Formula  Space group  System  Functional  Remark  Length of the most stretched Co–Al bond at 17.5% shear strain [Å]  Length of the most stretched Co–Al bond at 21% shear strain [Å]  Length of the most stretched Co–Al bond at 24.5% shear strain [Å]  Length of the most stretched Co–Al bond at 28% shear strain [Å]  Length of the most stretched Co–Al bond at 31.5% shear strain [Å]  Length of the most stretched Co–Al bond at 35% shear strain [Å]
AlCo  Pm3̄m, no. 221  (110)[001] shear at a constant hydrostatic pressure of 4 GPa, other stress components relaxed, stress and strain relative to the hydrostatic state  r2SCAN  run without spin, though a magnetic state lies lower at the highest stress  2.688  2.750  2.812  2.876  2.940  3.003